Simulation summary

Crystal  Symmetry  Functional  Result
Fr6PoO6  R-3  HSE06  calculated direct band gap 2.39 eV; calculated energy gap including spin-orbit interaction 2.38 eV; calculated min. direct gap (incl. SOC) 2.38 eV
Rb$_{2}$SrPuBr$_{6}$  #14  r2SCAN+U  calculated direct band gap 0.73 eV; calculated energy gap including spin-orbit interaction 0.35 eV